Computed values

Sr2PtH4 in I4/mmm by vdW-DF3-opt1 => Debye temperature (elastic) 283.1 K
YAgSe2 in P-3m1 by HSE06 hybrid DFT => Debye temperature (elastic) 185.7 K
NbIr5 in Cmmm by DFT (PBEsol) => Debye temperature (elastic) 444.7 K
HgSb2Te2Cl2 in C2/m by DFT (PBEsol) => Debye temperature (elastic) 117.5 K
Cs2CdGeS4 in I-4 by DFT (PBEsol) => Debye temperature (elastic) 172.2 K
BeZnSn2N4 in I-4 by DFT (PBEsol) => Debye temperature (elastic) 511.7 K
BaMgPtO3 in C2/m by DFT (PBEsol) => Debye temperature (elastic) 325.4 K
Ca2SiO4 in P21/m by rigid-ion Morse (force field) (remark: doubtful) => Debye temperature (elastic) 534.7 K
InGaAl3Sb5 in Imm2 by PET-OMat-S (machine-learned potential) => Debye temperature (elastic) 244.7 K
LuInSe2 in R-3m by DFT (PBEsol) => Debye temperature (elastic) 215.2 K
In3PAsSb in Cm by r2SCAN meta-GGA => Debye temperature (elastic) 245.6 K
Rb2As2Cl3F5 in P1 by DFT (PBEsol) => Debye temperature (elastic) 102.4 K